DFT-HSE06 gives N on Si's site with added H near the interface of SiO2 on Si(001) (model 3) (7.3 Å into the Si from interface 1) (remark: one site in one model; this method missed its lab check) an isotropic Si-29 hyperfine coupling of the atom with the most spin (charge state +1) of -90.7 MHz.